Simulation summary

| compound | space group | theory | formation energy per atom [eV per atom] |
|---|---|---|---|
| LaLuScCu3 | I4/mmm | r2SCAN | -0.21 |
| Zn2AlNO2 | Cmc21 | MS1 | -1.52 |